Simulation summary

crystal & symmetry & case & expt. & theory & remark & result \\
\hline
4H-silicon carbide & - & As_Si–Mg_Si, 4H polytype, charge +1, spin 1, on the hexagonal site of Si and the quasi-cubic site of Si, about Cs symmetry, nucleus: Si with 4 C at 1.85 to 1.89 Å, 3.77 Å from the atom with the most spin, mean of 2 alike & - & HSE06 & the isotropic part lacks core polarization & ²⁹Si A-tensor principal component of least magnitude 11.7 MHz; ²⁹Si principal hyperfine coupling constant (intermediate in magnitude) 14.6 MHz; ²⁹Si A-tensor eigenvalue of greatest magnitude 15.1 MHz \\
W (tungsten) & Im-3m, #229 & randomly distributed substitutional Ge on W sites, concentration of 12.0 per 100 host sites & - & PBEsol & - & volumetric mass density 18.4 g cm⁻³; volume change relative to the perfect crystal with the same number of lattice sites (uncertainty at least 0.5 percentage points) -0.7 % \\
one H atom on free-standing graphene with a divacancy rebuilt as three pentagons and three heptagons & - & - & - & transition-state theory on r2SCAN+rVV10 & not checked against measurements; bonds of the sheet break open; rough, by a factor of ten or more; no tunnelling & base-10 logarithm of the through-sheet barrier-crossing rate in s⁻¹ (from the landing position, 25 °C) -31.3; log10 A in s⁻¹, penetration from the landing site, 25 °C 13.8; base-10 logarithm of the through-sheet barrier-crossing rate in s⁻¹ (from the landing position, 400 °C) -6.5; log10 A in s⁻¹, penetration from the landing site, 400 °C 13.5 \\
Co (cobalt) & Fm-3m, #225 & (553) facet, miscut from (111), without reconstruction & Co (fcc, Fm-3m): work function = 5 eV & PBEsol & not checked against measurements & WF 4.82 eV \\
reaction Al(CH3CH(CH2)CH3)3(g) + Ru(CO)5(g) → RuAl(s) + 3 CH3C(CH2)CH3(g) + 5 CO(g) + 3/2 H2(g) & - & - & - & rev-vdW-DF2 & this method missed its lab check, putting depositions too far uphill & reaction energy from total electronic energies 4.24 eV; reaction free energy at 200 °C with each gas at 1 bar -1.55 eV; reaction free energy at 300 °C with each gas at 1 bar -2.61 eV; reaction free energy at 400 °C with each gas at 1 bar -3.66 eV \\
Cu3 Sn1 & Pmmn, #59 & Strukturbericht D0_a, b < c < a setting, shearing along [010] on (001), other stresses held at zero & - & r2SCAN & not checked against measurements & shear strain (engineering) at peak stress 12.8 % \\
fluorinated (-111)-oriented surface of monoclinic-phase HfO2 with fluorine at 18.3 atoms per square nanometre & - & one impact of a neutral 50 eV Ar atom, polar angle 0°, aim 0.1 Å from highest Hf, trajectory clearing F at 1.8 Å above the top by 0.54 Å and Hf at the top by 0.10 Å, T_slab = 0 K & - & r2SCAN molecular dynamics & the total energy wasn't well conserved; one trajectory, not a mean & final kinetic energy of the remaining atoms after 528 fs 6.20 eV; end-of-run PE gain (after 528 fs) 14.51 eV; accumulated damping loss E_damp to the surrounding solid at the last time step (t = 528 fs) 16.17 eV \\
NbSi2 (niobium disilicide) & P6_222, #180 & freestanding 0.58-nm-diameter nanowire oriented along the [10-10] direction, 15 atoms/cell, cell formula Nb5Si10, 300 K, I ∥ wire axis & - & r2SCAN & not checked against measurements; partly reconstructed from the ideal cut & G_ball (ΔEF = -0.2 eV) 0.251 G₀; G_ball (ΔEF = -0.1 eV) 0.938 G₀; G_ball (ΔEF = +0.1 eV) 0.721 G₀; G_ball (ΔEF = +0.2 eV) 0.941 G₀ \\
the reaction CF2C(OH)CHC(CF3)OH* → CF3C(O)CHC(CF2)OH* + H* on Al/Cu-terminated η2-CuAl(001) (axes b < c < a) & - & - & - & r2SCAN+rVV10//rev-vdW-DF2 & the same calculation in rev-vdW-DF2 missed its lab check & forward activation barrier from the adsorbed reactant 0.71 eV; saddle-point energy with respect to the gaseous reactant -1.82 eV \\
a-GeSe2 & - & reaction Se-Se + H2 → Se-H + H-Se of one molecule with one Se-Se bond, at one 2.41 Å bond picked for a low transition state, with the attacked Se bonded to 1 Ge and 1 Se, and the leaving Se to 1 Se and 1 Ge at an angle of 96° to the bond & - & transition-state theory on r2SCAN+rVV10 & not checked against measurements; a learned potential made the glass; may be several orders of magnitude too high; no tunnelling or back reaction & base-10 logarithm of the unimolecular rate constant in s⁻¹ for reaction of the pre-reactive complex at 25 °C -9.1; common logarithm of the rate per bond in s⁻¹ at sorption equilibrium with 1 bar of gas at 25 °C -16.6 \\
Ru1 Ti1 & Pm-3m, #221 & vacancy-mediated migration of Mn, substitutional on the Ti site, paired with V_Ti & - & PBEsol on r2SCAN geometries & the same calculation in r2SCAN missed its lab check; may not be converged with the cell's size; an upper bound; a lower path may be missing & Q at fixed vacancy concentration 2.85 eV \\
surface-hydroxylated m-ZrO2(001) (7.5 OH_br/nm²) & - & N atom (in C6H18HfN3; bonded to 2 C and Hf; one of 2 alike) of the adsorbed product of the step O-H* + Hf(NMe2)4 → O-Hf(NMe2)3* + HNMe2, adsorbed at a surface density of 0.93 × 10¹⁴ per cm² & - & r2SCAN ΔSCF on r2SCAN+rVV10 geometries & not checked against measurements; the product may have lower forms & N 1s binding energy shift relative to N bonded to 2 C and one Hf in gas-phase TDMAH -0.68 eV; initial-state term of ΔEB(N 1s), referenced to N coordinated to 2 C and Hf in the free Hf(NMe₂)₄ molecule 0.23 eV; N 1s final-state shift referenced to N bonded to 2 C and Hf in gaseous TDMAHf -0.91 eV \\
C2H4* dissociation to CH2CH* + H* at the (100) surface of rhodium & - & - & - & optB88-vdW//rev-vdW-DF2 & the same calculation in rev-vdW-DF2 missed its lab check & forward activation barrier from the adsorbed reactant 0.52 eV; saddle-point energy with respect to the gaseous reactant -0.88 eV \\
gas-phase protolysis Ti(N(CH3)2)2Cl2 + HCl → Ti(N(CH3)2)Cl3 + HN(CH3)2 & - & - & - & r2SCAN-D4//ωB97X-D3(BJ) & the same calculation in ωB97M-V missed its lab check on activation energies & enthalpy of activation at 298 K (singlet pathway, from separated reactants) -28.6 kJ mol⁻¹ \\
(001)-oriented polar orthorhombic ZrO2 (space group Pca2_1) between short-circuited (110)-oriented molybdenum electrodes & - & 8 cation planes thick, bcc Mo strained to fit the film, abrupt single-domain model, polarization counted from cubic fluorite, with 1 O removed for each outermost cation at its top interface, polarized toward the top interface & - & LDA on r2SCAN+rVV10 geometries & the same calculation in HSE06 missed its lab check; a band edge may be pinned at the Fermi level & conduction-band offset from the electrode Fermi level (P away from the interface) 1.04 eV; Φn (P pointing toward the interface) 0.33 eV; Schottky barrier for holes ΦBp (P away from the contact) 2.77 eV; hole barrier height for polarization directed toward the interface 3.48 eV \\
CHF3 adsorption on the pristine TiN(111) slab with Ti termination & - & 1.08 intact molecules per nm² & - & r2SCAN+rVV10 & the slab's magnetism is unchecked; the slab's magnetism is probably much exaggerated & d_min(F_ads-Ti_surf) 2.37 angstrom; largest-magnitude change in C-F bond length on adsorption (signed) 0.051 angstrom; largest-magnitude change in C-H bond length on adsorption (signed) 0.001 angstrom \\